Simulation summary

At the rev-vdW-DF2 level, the band of the symmetric Si-H stretch of SiH2 bonded to C and Si (one mode per cell) at the reacting site after the step SiH3CH3(g) → SiH2CH3* + H* (at an adatom and the nearest rest atom (bare Si and bare Si)) on clean Si(111)-2×2 with adatoms (1.5 nm² cell) (remark: the product may have lower forms) shows a mean length of the bonds involved in the stretch of 1.502 Å.